DFT results

LDA run on Ti-Ta-Nb-Mo compound TiTa2NbMo4 (R-3m) (remark: doubtful: it includes the strain energy of another functional's geometry) finished: enthalpy of formation = -0.1 eV atom⁻¹